First-principles data

Within r²SCAN ΔSCF on r²SCAN+rVV10 geometries, a surface W atom (bonded to H and 10 W, and to Ge of the adsorbate; level with the adsorbate-free surface's top heavy atom; one of 3 alike) beside reacted GeH4 (split into GeH (on W) and 3 × H (on W)) on bare (110)-oriented tungsten surface (θ = 0.88 nm⁻²) (remark: its lab check passed, but had no case like this; other products may be lower) is found to have a BE(W 4f7/2) relative to the Fermi edge with single-line experimental calibration of 31.17 eV, a ΔE$_B$(W 4f7/2) relative to the substrate line of -0.22 eV, a W 4f7/2 XPS shift due to initial-state effects, measured from the substrate's own peak of -0.10 eV and a W 4f7/2 final-state shift vs. the substrate line of -0.12 eV.